Computed values

rev-vdW-DF2 gives the band of the O-C stretch of CH3 bonded to O (the 2nd highest in wavenumber of 3 such; one mode per cell) at the reacting site before the step O-Hf(OMe)3* + H2O → O-Hf(OH)(OMe)2* + MeOH (earlier: Hf(OMe)4 monomer binds at O-H and loses OMe as MeOH) on α-cristobalite SiO2(101) with 4.9 single silanols per nm² (1.6 nm² cell) (remark: not checked against measurements) an infrared intensity (per cell, field normal to the surface) of 27 km/mol.